Computed values

[LAK on r2SCAN geometries] amorphous indium-gallium oxide (1:2 In:Ga), O atom (of a hydroxyl; neighbours Ga at 1.95 Å (which has 5 O), In at 2.29 Å (5 O); H at 0.972 Å; 0.97 Å from the defect) at interstitial H (charge -1; as a hydroxyl; nearest metals Ga at 2.4 Å, In at 2.5 Å, In at 2.8 Å, Ga at 2.9 Å and Ga at 3.0 Å) (remark: such values missed their lab check; a learned potential made the glass; it may ionize in a larger cell; metals trap two of the electrons, and in HSE06 such forms are almost never as stable as charge +1): ¹⁷O NMR quadrupolar coupling parameter C_Q = -5.94 MHz, electric field gradient asymmetry parameter = 0.39
[r2SCAN on r2SCAN+rVV10 geometries] a free-standing (-111) film of 2 cation layers cut from monoclinic (P21/c) ZrO2, in-plane lattice relaxed, with areas as cut, bare (remark: not checked against measurements): surface formation energy (mean of both faces) = 1.05 J m-2, ΔE vs. bulk monoclinic (P21/c) = 727.8 meV per cation, absolute electrostatic potential energy difference between the vacuum regions on either side of the slab = 0.00 eV
[HSE06 ΔSCF on r2SCAN+rVV10 geometries] GaN(0001), with H on three in four of the top Ga atoms, surface N atom (bonded to 4 Ga; 0.8 Å below the surface's top heavy atom; N-Ga 1.91 to 1.96 Å; one of 3 alike) (remark: its lab check passed, but had no case like this; the slab has an unscreened polarization field): binding energy E_b of the nitrogen 1s level with respect to the vacuum level on a scale anchored to one measured peak = 402.52 eV
[DFT (r2SCAN)] wurtzite AlN, Al-site As, charge state +2: minimum principal value of the onsite force-constant tensor Φ_ii of the arsenic atom = 34.1 eV/Å², on-site IFC of As (intermediate axis) = 36.3 eV/Å², largest eigenvalue of the on-site force-constant matrix of As = 36.3 eV/Å²
[hybrid DFT (HSE06)] argutite (GeO2), Ge-site Ga, most stable geometry for each charge state (remark: the supercell may bias an open shell's anisotropy; not checked against measurements): rate of change of formation energy with (001) in-plane biaxial tensile strain at charge 0 = -72 meV/%, slope of defect formation energy vs. axial tensile strain, uniaxial stress in the [100] direction, q = 0 = -20 meV/%
[RPBE on rescaled r2SCAN geometries] Ta (Im-3m), Cl interstitial defect, Cl2 partial pressure of 1 bar, provided no compound precipitates (remark: not checked against measurements): log10 of the equilibrium concentration of dissolved Cl in atoms per host atom at 100 °C = -33.7, log10 of the equilibrium concentration of dissolved Cl in atoms per host atom at 400 °C = -20.7, log10 of the equilibrium concentration of dissolved Cl in atoms per host atom at 800 °C = -14.6
[r2SCAN-D4//ωB97X-D3(BJ)] gas-phase dissociative electron attachment e⁻ + tBuI → CH3CICH3 + CH3⁻, parent molecule: tert-butyl iodide (remark: not checked against measurements): thermochemical threshold E_th(0 K) = 3.40 eV
[r2SCAN+rVV10] a-Si3N4, one H2 molecule, TS geometry at one supercell's bottleneck, centred 1.38 Å from the nearest atom of the empty host, with a closest H–N contact of 1.92 Å (remark: a learned potential made the glass; for the intact gas, which may also react with the glass; the gas reacts beyond the saddle): net AIM charge on the molecule = -0.07 e, molecular bond distance d_mol = 0.743 Å, max. atomic displ. (host atoms) = 0.71 Å, distortion energy of the glass matrix = 0.75 eV
[PBEsol (partly with r2SCAN force constants) + T-matrix and Boltzmann transport] diamond cubic Si (Fd-3m), interstitial Mg, charge +2, no free-carrier scattering, 1e20 defects/cm³, 300 K, relaxation-time approximation (remark: the same calculation in r2SCAN missed its lab check on dopants that give free carriers): cut-off frequency below which phonon modes account for 50% of the lattice heat conduction = 1.8 THz, MFP below which phonons contribute 50% of the lattice thermal conductivity = 1200 nm
[r2SCAN+rVV10] layered hexagonal (held flat) Al0.67Sc0.33N with Ga on 8.33% of the cation sites, clamped to the wurtzite phase's (0001) plane at +3% biaxial strain, one quasi-random Al28Sc16Ga4N48 cell: effective coordination number of Al = 4.2, average bond length l_av of Al = 1.936 Å, effective coordination number of Sc = 4.7, average bond length l_av of Sc = 2.089 Å, effective coordination number of Ga = 4.0, average bond length l_av of Ga = 1.963 Å
[r2SCAN + T-matrix and Boltzmann transport] MgO (Fm-3m), Mg-site Rh, defect charge +1, concentration 1e20 cm⁻³, carrier-phonon scattering not included (remark: this method missed its lab check on dopants that give free carriers): average phonon-defect scattering rate at 2 THz due to the mass difference only = 1.4 ns⁻¹, average phonon-defect scattering rate at 3 THz due to the mass difference only = 15 ns⁻¹, average phonon-defect scattering rate at 4 THz due to the mass difference only = 190 ns⁻¹, average phonon-defect scattering rate at 6 THz due to the mass difference only = 87 ns⁻¹, average phonon-defect scattering rate at 8 THz due to the mass difference only = 30 ns⁻¹, average phonon-defect scattering rate at 12 THz due to the mass difference only = 21 ns⁻¹
[transition-state theory on HSE06-D3(BJ)//r2SCAN+rVV10] amorphous Al2O3 with 7.2 OH per nm², reaction O-H* + Hf(MeCp)2Me(OMe) → O-Hf(MeCp)2Me* + MeOH (Hf(MeCp)2Me(OMe) = methoxo(methyl)bis(methylcyclopentadienyl)hafnium), 2.22 nm² cell, gas at 10 Pa (remark: r2SCAN+rVV10 missed its lab check on sticking probabilities; a lower path may exist; includes a rearrangement of the surface; one patch of a glass that a learned potential made; the slab has a lower form; with estimated vibrations): log10 of the surface reaction rate constant relative to the adsorbed state, k in s⁻¹, T = 250 °C = 7.9